First-principles data

Task: estimate the r²SCAN+rVV10 result for the reaction Si-N + CH3OH → Si-OCH3 + H-N of one molecule with one Si-N bond in SiBCN (amorphous, 8 at% H, model formula Si28B24N54C8H10) (at one 1.77 Å bond picked for a low transition state, with the attacked Si bonded to 3 N and 1 C, and the leaving N to 1 H, 1 B and 1 Si at angles of 108° and 146° to the bond, in the product) (remark: the glass is a bond-switching model; other bonds change too).
Answer: Si(attacked)–N(leaving) distance 3.08 Å, distance from the molecule-derived O to the attacked Si site 1.65 Å, separation between the incoming molecule's O and the transferred H 2.01 Å and interatomic distance between the departing N and the migrating H 1.02 Å